Computed values

| formula | system | theory | remark | E_mix (reference: Ga2TeSe and Ga2TeS sheets of the same type) [meV per atom] |
|---|---|---|---|---|
| Ga6SSe2Te3 | atomically thin sheet | PET-OMAD-S (machine-learned potential) | doubtful: the cell and its end members may not have kept one structure | -1.842 |
| Ga6S2SeTe3 | atomically thin sheet | r²SCAN+rVV10 | doubtful: it includes the strain energy of another functional's geometry | -1.685 |